Simulation summary

crystal	symmetry	system	functional	remark	substitution energy [eV]
ordered Mg2.5Zn0.5In	No. 12	lead-on-indium substitution (Pb_In), on 1 of 8 sublattice sites	LDA	doubtful: it includes the strain energy of another functional's geometry	0.0